| Compound | Case | Method | Remark | Outward kinetic energy left to the AlF once it has escaped (estimated after a recoil of 2.57 eV) [eV] | Outward kinetic energy left to the AlF once it has escaped (estimated after a recoil of 2.711 eV) [eV] | Outward kinetic energy left to the AlF once it has escaped (estimated after a recoil of 3.519 eV) [eV] |
|---|---|---|---|---|---|---|
| (111)-oriented aluminum with 1.2 × 10¹⁴ fluorine atoms/cm² added to its bare surface | recoil ejection of AlF from the surface, whole AlF group kicked along the outward surface normal, 6 Al–Al bonds to the surface, group's Al atom 1.69 Å below the topmost atom, 0.83 nm² cell, 0 K | r²SCAN molecular dynamics | not checked against measurements | 0.01 | 0.15 | 1.01 |